{"formula": "Y2AlGe3", "sg": "Pnma", "case": "(100) surface, ending in half a plane of Y over half a plane of Ge, half a plane of Y and Ge", "xc": "r2SCAN", "surface relaxation Δz of the outer Y atoms (relative to the slab center, outward positive) [Å]": -0.44}
{"formula": "L21 Co₂HfAl(110) surface", "case": "terminated by Co₂HfAl over Co₂HfAl", "xc": "r2SCAN", "surface relaxation Δz of the outer Co atoms (relative to the slab center, outward positive) [Å]": -0.08, "surface relaxation Δz of the outer Hf atoms (relative to the slab center, outward positive) [Å]": 0.03, "surface relaxation Δz of the outer Al atoms (relative to the slab center, outward positive) [Å]": -0.03}